Simulation summary

According to r2SCAN, vacancy-mediated migration of Ni in C1 Nb1 (space group Fm-3m, cubic) (substituting for C, as a complex with a vacant C site) has a Bader charge of Ni in the lowest-energy configuration of -1.08 e, a μ(Ni) in the lowest-energy state of 0 Bohr magnetons, a ΔV_rel (ground state) of 6.6 Å3 and a shortest Ni–Nb interatomic distance in the most stable configuration of 2.39 angstrom.